First-principles data

A sheet of S₂Zr was studied in HSE06, where its theoretical largest energy gap near the Fermi level equals 2.046 eV and its theoretical HOMO-LUMO energy gap ΔEHL equals 2.046 eV.

Within r²SCAN, C_N (next to 6 Ta) in MoN₂Ta₃ [P3m1, No. 156] (substitution level 1/8) is found to have a cell length a of 3.083 Å, a c-axis length of 9.586 Å, a doped-site bond distance d_avg, averaged over the 6 nearest neighbours of 2.162 Å and a ΔV_atom/V_atom of 0.499 %.

A (111)-oriented surface of CrRh₃ [Pm3̄m, No. 221] (t_film = 4.3 Å) was studied in PBEsol+DMFT, where its largest long-lived d-shell local moment in the paramagnetic state equals 3.499 μ_B and its max. d-shell μ_inst equals 3.775 μ_B.

Within HSE06, the (010) surface of RbVCl6 [C2/m] (17.2 Å film) (remark: doubtful: it includes the strain energy of another functional's geometry) is found to have an E_surf of 0.01 J m⁻².